{"compound": "hexagonal Y2FeCo3 intermetallic", "space_group": "P63/mmc", "method": "DFT (PBEsol)", "formation energy per atom [eV atom⁻¹]": -0.15}
{"compound": "tetragonal TaSn2 intermetallic", "space_group": "I4/mcm", "system": "(101)-oriented surface, 10.8 Å film", "method": "r2SCAN meta-GGA", "vacuum work function [eV]": 4.36}